First-principles data

| crystal | case | method | remark | result |
|---|---|---|---|---|
| thermal ALD of RuAl on Al-terminated RuAl(100) from Ru(Me-amd)2(CO)2, then AlH(CH3)2 | doses: 10 Pa for 2 s then 100 Pa for 10 s, with 5 s purges, Me-amd: N,N'-dimethylacetamidinate | a mean-field microkinetic model on r2SCAN+rVV10//rev-vdW-DF2 (worse than guessing on published processes) | this model missed its lab check; depends on steps whose barriers are unknown; growth from the precursor alone may be false; the precursor already loosens a ligand as it lands; the model has no sink for the precursor's carbon, so any that stays limits growth; some by-products' volatility is assumed; the cycles deposit an excess of the co-reactant's metal, with solid Al2O3 favoured; the co-reactant alone keeps depositing its own metal | net Al atom uptake per ALD cycle at 300 °C 1.8 atoms/nm²; net Ru atom uptake per ALD cycle at 300 °C 0.00 atoms/nm² |
| thermal ALD of Al3Ta on Al-terminated Al3Ta(110) from TaI5, then Al(CH3)3, then H2 | doses: 10 Pa for 2 s then 100 Pa for 10 s then 100 Pa for 10 s, with 5 s purges | a mean-field microkinetic model on optB88-vdW//rev-vdW-DF2 (worse than guessing on published processes) | this model missed its lab check; growth from the precursor alone may be false; saturation is unsure, as dense layers rebuild the surface; no growth of Al3Ta, with solid TaC favoured; that may be false, as this functional puts deposition too far uphill; a gap in growth may be false, as a full layer can jam in the model | net Al atom uptake per ALD cycle at 300 °C 0.00 atoms/nm²; net Ta atom uptake per ALD cycle at 300 °C 0.0064 atoms/nm² |
| thermal ALD of IrAl on Al/Ir-terminated IrAl(110) from Ir(C2H4)2Cp, then Al(N(CH3)2)3, then H2 | doses: 10 Pa for 2 s then 100 Pa for 10 s then 100 Pa for 10 s, with 5 s purges | a mean-field microkinetic model on RPBE//rev-vdW-DF2 (worse than guessing on published processes) | this model missed its lab check; the model has no sink for the precursor's carbon, so any that stays limits growth; no growth of IrAl, with solid AlN favoured; that may be false, as this functional puts deposition too far uphill; not yet steady | net Al atom uptake per ALD cycle at 400 °C 0.015 atoms/nm²; net Ir atom uptake per ALD cycle at 400 °C 0.00 atoms/nm² |
| thermal ALD of Al3Ti on Al-terminated Al3Ti(110) from TiF4, then AlH(CH3)2 | doses: 10 Pa for 2 s then 100 Pa for 10 s, with 5 s purges | a mean-field microkinetic model on r2SCAN+rVV10//rev-vdW-DF2 (worse than guessing on published processes) | this model missed its lab check; saturation is unsure, as dense layers rebuild the surface; the cycles deposit an excess of the co-reactant's metal, off the film's composition, with solid C favoured; the co-reactant alone keeps depositing its own metal | net Al atom uptake per ALD cycle at 200 °C 300 atoms/nm²; net Ti atom uptake per ALD cycle at 200 °C 4.9 atoms/nm² |